First-principles data

1. Pt$_{2}$Rh$_{2}$Co$_{3}$ (space group C2/m): DFT-r2SCAN d ln μ/d ln V of the magnetic moment μ 0.83, hydrostatic bulk modulus 224 GPa
2. NpHo$_{6}$O$_{12}$ (space group R$\bar{3}$): r2SCAN shifted to the HSE06 gap refractive index perpendicular to the c axis at 589 nm 2.04, refractive index n in the crystallographic c direction at λ = 589 nm 1.99
3. Ti5Ru4Ga (space group P4/mmm): DFT-r2SCAN average Bader charge of Ti 1.38 e, average Bader charge of Ru -1.47 e, average Bader charge of Ga -1.00 e
4. AgCoLa$_{2}$ (space group Amm2): DFT-r2SCAN N_5d(E$_{F}$) of La in states/(eV·La atom) 0.81, N_4f(E$_{F}$) of La in states/(eV·La atom) 0.082, N_3d(E$_{F}$) of Co in states/(eV·Co atom) 0.32, N_4d(E$_{F}$) of Ag in states/(eV·Ag atom) 0.027